Compound & Space group & Method & Remark & E_f [eV/atom] & measured \\
\hline
InB2P2Sb & P3m1, #156 & DFT-r2SCAN & - & 0.2 & - \\
Sc2GaP & R-3m & DFT-PBEsol & - & -1.0 & - \\
HgAgNaGeSSe3 & P1, #1 & AM05 & - & -0.4 & - \\
NaLiHg2I6 (sodium lithium mercury iodide) & Cm, #8 & DFT (LDA) & doubtful: it includes the strain energy of another functional's geometry & -1.0 & - \\
Ba3As3P3N8O6 & P1 & SevenNet-0 (machine-learned potential) & - & -1.2 & - \\
TiPt3 intermetallic & I4/mmm, #139 & DFT-r2SCAN & - & -0.9 & - \\
La2Ni8SiGe & Immm & DFT-PBEsol & - & -0.5 & - \\
NbTaV intermetallic & Imma, #74 & DFT (LDA) & doubtful: it includes the strain energy of another functional's geometry & 0.1 & - \\
MgO (magnesium oxide) & P42/mnm, #136 & DFT-HSE06 & - & -2.7 & MgO (Fm-3m): formation enthalpy = -601.6 kJ/mol \\
Ba2AgAuP2 (barium silver gold phosphide) & P-6m2, #187 & PET-OMat-S (machine-learned potential) & - & -0.8 & - \\
BaPdSi3 (barium palladium silicide) & I4mm, #107 & r²SCAN+SOC & - & -0.5 & - \\
Ti2TaZn intermetallic & P4/mmm, #123 & optB88-vdW & doubtful: it includes the strain energy of another functional's geometry & -0.1 & - \\
Zr3Ag2AuAl3 & P-62m & DFT-r2SCAN & - & -0.4 & - \\
BiSb3S6 & Pm, #6 & DFT (LDA) & - & -0.3 & - \\
LuIr2Al3 intermetallic & P6/mmm, #191 & DFT-PBEsol & - & -0.8 & - \\
CaPtAuIn & R3m & DFT-r2SCAN & - & -0.7 & - \\
VNIBr3 & P-1 & HSE06+D3(BJ) & - & -0.7 & - \\
AlGa2NP2 & I-4m2, #119 & MS-PBEl & doubtful: the cell isn't fully relaxed & -0.3 & - \\
SnSc4Te7 (tin scandium telluride) & P-3m1, #164 & DFT-r2SCAN & doubtful: it includes the strain energy of another functional's geometry & -1.2 & - \\
Ga7PAs4Sb2 & R3m, #160 & AM05 & doubtful: it includes the strain energy of another functional's geometry & -0.3 & - \\
LaPdSb (lanthanum palladium antimonide) & F-43m, #216 & DFT (LDA) & - & -1.1 & - \\
Co2Ag3 intermetallic & R-3m, #166 & AM05 & doubtful: it includes the strain energy of another functional's geometry & 0.4 & - \\
BaAgBiTe3 (barium silver bismuth telluride) & P21/m, #11 & DFT-PBEsol & - & -0.7 & - \\
Cs2KMoBr4F2 & I4/mmm & DFT-HSE06 & - & -2.0 & - \\